Computed values

tetragonal InGaP₂ (112) [zincblende (110)] on a tetragonal ZnSnAs₂ (110) substrate, coincidence cell 3 was studied in HSE (remark: not checked against measurements), where its valence offset (film less substrate) equals -0.50 eV and its conduction offset (film less substrate) equals 0.63 eV.

the RuAl (110)/ScPO₄ (100) interface was studied in r²SCAN+rVV10, where its spacing equals 2.15 Å.

Within r²SCAN with HSE06 band edges, the LaRh₂/Ga₂AsP (001) interface (remark: this method failed its lab check) is found to have an electron barrier of 0.91 eV and a hole barrier of 0.90 eV.

the YRh/InAlP₂ (001) interface was studied in r²SCAN with HSE06 band edges (remark: this method failed its lab check), where its electron barrier equals 0.81 eV and its hole barrier equals 1.42 eV.

cubic Rb₂SnCl₆ (100) on a cubic Bi₁₂SiO₂₀ (100) substrate was studied in r²SCAN+rVV10 with HSE06 band edges, where its valence offset (film less substrate) equals -0.95 eV.

the amorphous-SiO₂/mostly crystalline HfO₂ interface with an oxide layer of Nb and Ti in a 50:50 ratio was studied in r²SCAN (remark: a learned potential made the glass), where its threshold shift equals -0.101 V, its added thickness equals 2.901 Å and its energy per cation from its crystalline oxide equals 0.075 eV.

Within r²SCAN with HSE06 band edges, crystalline Al₃Ta/a-HfO₂, interfacial oxygen 4.5 nm⁻² (remark: a learned potential made the glass; doubtful) is found to have a hole barrier of 4.259 eV.

Within r²SCAN+rVV10 with HSE06 band edges, cubic ThO₂ (110) on a monoclinic ZrMo₂O₈ (001) substrate is found to have a valence offset (film less substrate) of 0.73 eV and a conduction offset (film less substrate) of 2.44 eV.